Simulation summary

1. bare Ru(0001) surface, tricarbonyl(trimethylenemethane)ruthenium adsorbed on a full inhibitor layer of C6H6 (bound by C6H6 → C6H6*; 2.5 per nm²), less one molecule per cell,, 1.57 nm² cell, gas at 10 Pa: transition-state theory on r2SCAN+rVV10 (remark: not checked against measurements; with estimated vibrations) log10 of the fractional coverage of physisorbed or chemisorbed intact molecules in equilibrium with the gas at 250 °C, not counting reactions 0.0
2. amorphous In-Ga-Zn oxide (In:Ga:Zn = 1:3:6), Zn atom (bonded to 4 O; 2.58 Å from the defect) at interstitial H (charge +1; as a hydroxyl; nearest metals Ga at 2.4 Å, Zn at 2.6 Å, Zn at 2.7 Å, Zn at 2.8 Å and Ga at 3.2 Å): LAK on r2SCAN geometries (remark: such values missed their lab check; a learned potential made the glass) C_Q (e²qQ/h) of ⁶⁷Zn 19.3 MHz
3. contact between two (111) faces of Al3Sc in the L12 structure with 3.5 oxygen atoms per square nanometer in between, listed from the bottom up, close-packed rows parallel, the two leads aligned: r²SCAN (remark: an idealized interface) average Bader charge per O atom in the interlayer -1.83 e, minimum O–Al separation 1.79 Å, minimum O–Sc separation 2.10 Å
4. 4 ML MoS2 film with layer sequence (AbA)(BcB)(CaC)(AcA), sites lettered from the bottom, anions in capitals: rev-vdW-DF2 with spin-orbit coupling (remark: not checked against measurements) vacuum-aligned VBM at Γ (upper-side vacuum) -5.581 eV, contribution of layer 1 from the bottom to the valence band maximum 6 %, contribution of layer 2 from the bottom to the valence band maximum 34 %, contribution of layer 3 from the bottom to the valence band maximum 48 %, contribution of layer 4 from the bottom to the valence band maximum 13 %, conduction-band minimum (CBM) located 0.53 of the way from Γ to K, measured from the upper-surface vacuum level -4.629 eV
5. gaseous IrF3⁺, cation of: iridium trifluoride: ωB97M-V//ωB97X-D3(BJ) (remark: a ground state's spin is unsure) multiplicity of the electronic ground state 2
6. SiCl2SiCl3 adsorbed on Ni/Si-terminated NiSi(111) precovered with 2.6 Si per nm², 1.16 nm² cell: rev-vdW-DF2 (remark: this method missed its lab check on clean surfaces) reaction energy to form it from the gases HCl, SiH4 and H2 -4.98 eV, change in adsorption energy relative to the clean surface (positive = weaker binding) 0.35 eV
7. aqueous InCl2(H2O)-AsH2 + H3PO4 reaction (In–As cleavage, InAs cluster model), 3 further explicit waters, etchant at 1 mol/L, a path on which the metal first binds the new group: ωB97M-V/SMD//B3LYP-D4 (remark: this method missed its lab check; the metal has fewer neighbors than in many solids, so may react far more easily than its film; the metal may hold too few waters; ωB97M-V's barriers on metals are below measured ones) effective activation Gibbs energy at 25 °C (maximum rise above the lowest preceding minimum, reactants included) 62.1 kJ/mol, log10(k_Eyring/s⁻¹) per bond at 25 °C with 1 mol/L etchant 1.9
8. rutile GeO2 (P4_2/mnm), oxygen vacancy, charge +2: r²SCAN (remark: such values missed their lab check) initial-state O 1s BE shift vs. the perfect crystal (avg. of 2 atoms, 3.2 Å from defect center) 0.46 eV, ΔEB(O 1s) w.r.t. perfect bulk (initial-state approx., 1 atom, 3.9 Å from defect center) 1.04 eV